DFT results

* gallium zinc oxide (amorphous, 1 Ga per 5 Zn), O atom (bonded to 1 Ga and 3 Zn; 3.69 Å from the defect) at an O vacancy holding two H (charge +2; as one H on metal and a hydroxyl; the missing O was bonded to 1 Ga and 3 Zn; nearest metals Ga at 1.7 Å, Zn at 2.1 Å, Zn at 2.1 Å, Zn at 2.3 Å and Zn at 3.4 Å): HSE06 on r²SCAN geometries (remark: such values missed their lab check; a learned potential made the glass) ¹⁷O NMR quadrupolar coupling parameter C_Q 2.44 MHz
* indium gallium oxide (amorphous, 1 In per 5 Ga), O atom (bonded to 1 In and 2 Ga; 3.66 Å from the defect) at interstitial H (charge +1; as a hydroxyl; nearest metals Ga at 2.3 Å, Ga at 2.5 Å, Ga at 2.7 Å, In at 2.9 Å and In at 3.1 Å): HSE06 on r²SCAN geometries (remark: such values missed their lab check; a learned potential made the glass) ¹⁷O NMR quadrupolar coupling parameter C_Q 5.39 MHz
* In-Ga-Zn oxide (amorphous, 2:3:1 metal atomic ratio), O atom (bonded to 2 In and 2 Ga; to 1 In and 2 Ga without the defect; 3.79 Å from the defect) at an O vacancy holding one H (charge -1; as H on metal; the missing O was bonded to 1 In and 2 Ga; nearest metals Ga at 1.7 Å, In at 1.8 Å, Ga at 2.1 Å, Ga at 3.0 Å and Ga at 3.5 Å): r²SCAN (remark: such values missed their lab check; a learned potential made the glass; the structure isn't a minimum in HSE06; metals trap two of the electrons, and in HSE06 such forms are almost never as stable as charge +1; includes a lasting rearrangement of the glass) ¹⁷O NMR quadrupolar coupling parameter C_Q 4.80 MHz, quadrupolar asymmetry parameter η$_Q$ 0.23
* In-Ga-Zn oxide (amorphous, 1:4:1 metal atomic ratio), O atom (bonded to 1 In, 1 Ga and 1 Zn at 1.81 to 2.12 Å), undefected host, quenched structure no. 7: r²SCAN (remark: such values missed their lab check; a learned potential made the glass) ¹⁷O NMR quadrupolar coupling parameter C_Q 4.71 MHz, quadrupolar asymmetry parameter η$_Q$ 0.25
* amorphous Ga-Zn oxide (Ga:Zn = 1:1), O atom (neighbours Ga at 1.80 Å (which has 4 O), Zn at 1.91 Å (4 O), Zn at 1.91 Å (4 O); 3.32 Å from the defect) at an O vacancy (charge +2; the missing O was bonded to 1 Ga and 2 Zn; nearest metals Zn at 2.5 Å, Zn at 2.5 Å, Ga at 2.8 Å, Ga at 3.1 Å and Ga at 3.4 Å): LAK on r²SCAN geometries (remark: such values missed their lab check; a learned potential made the glass; includes a lasting rearrangement of the glass) ¹⁷O NMR quadrupolar coupling parameter C_Q 4.64 MHz, quadrupolar asymmetry parameter η$_Q$ 0.54
* indium gallium oxide (amorphous, 1 In per 2 Ga), O atom (bonded to 1 In and 3 Ga; to 1 In and 2 Ga without the defect; 3.77 Å from the defect) at interstitial H (charge -1; as a hydroxyl; nearest metals Ga at 2.3 Å, In at 2.5 Å, In at 2.5 Å, In at 2.8 Å and Ga at 3.1 Å): r²SCAN (remark: such values missed their lab check; a learned potential made the glass; metals trap two of the electrons, and in HSE06 such forms are almost never as stable as charge +1; includes a lasting rearrangement of the glass) ¹⁷O NMR quadrupolar coupling parameter C_Q -1.99 MHz, quadrupolar asymmetry parameter η$_Q$ 0.19
* amorphous In$_2$O$_3$ (a-In$_2$O$_3$), O atom (bonded to 4 In at 2.12 to 2.27 Å), undefected host, quenched structure no. 5: HSE06 on r²SCAN geometries (remark: such values missed their lab check; a learned potential made the glass) ¹⁷O NMR quadrupolar coupling parameter C_Q -1.48 MHz
* amorphous Ga$_2$O$_3$ (a-Ga$_2$O$_3$), O atom (bonded to 3 Ga; 3.10 Å from the defect) at interstitial H (charge +1; as a hydroxyl; nearest metals Ga at 2.4 Å, Ga at 2.4 Å, Ga at 2.8 Å, Ga at 3.0 Å and Ga at 3.3 Å): HSE06 on r²SCAN geometries (remark: such values missed their lab check; a learned potential made the glass) ¹⁷O NMR quadrupolar coupling parameter C_Q 5.71 MHz